First-principles data

r²SCAN predicts that TiPd9Al2 (#123) has a reflectivity for light of wavelength 450 nm of 60 %, a reflectivity for light of wavelength 550 nm of 67 %, a reflectivity for light of wavelength 633 nm of 65 % and a reflectivity for light of wavelength 650 nm of 64 %.